Simulation summary

NbW2S4Te2 (space group Cm, No. 8), at 3 GPa; HISS; DOS within ~0.2 eV of E_F 0.260 states/eV per atom
SrAgSi (space group P63/mmc, No. 194), in the unit cell of SrCuSi; r2SCAN-L (remark: doubtful: the average over energy may be far from the value at the Fermi level itself, and can even change the other way); DOS within ~0.2 eV of E_F 0.510 states/eV per atom
niobium (space group Fddd, No. 70), +0.75% (010) biaxial strain; r²SCAN; DOS within ~0.2 eV of E_F 1.081 states/eV per atom; Fermi velocity averaged over the Fermi surface 5.650 10⁵ m/s; strain energy per atom 1.041 meV atom⁻¹; avg. in-plane stress (+ = tension) 1.337 GPa
copper nitride (space group P6322, No. 182), in the unit cell of Ni3N; PBEsol+SOC; DOS within ~0.2 eV of E_F 0.367 states/eV per atom
InGa2AsSb2 (space group P3m1); v2-sregTM; DOS within ~0.2 eV of E_F 0.059 states/eV per atom
Zr2Hf3Ir (space group R-3m, No. 166); r2SCAN+rVV10; DOS within ~0.2 eV of E_F 0.955 states/eV per atom
ZrNi5As (space group P4/mmm, No. 123), in the unit cell of ZrPd5As; HSE; DOS within ~0.2 eV of E_F 0.450 states/eV per atom
Re2CoGa (space group F-43m, No. 216); OFR2; DOS within ~0.2 eV of E_F 0.321 states/eV per atom; Fermi velocity averaged over the Fermi surface 3.408 10⁵ m/s; spin polarisation near the Fermi level 30.71 %; maximum local spin moment 1.429 μ_B